{"compound": "NbSe4", "space_group": "P4/mcc, tetragonal", "system": "(100) surface plane, 17.6 Å film", "method": "DFT (r2SCAN)", "work function [eV]": 5.5}
{"compound": "NiAu5", "system": "(100) film, about 13 Å thick ({100} on the underlying tetragonal axes)", "method": "rev-vdW-DF2", "density of states within about 0.2 eV of the Fermi level [states/eV per atom]": 0.541}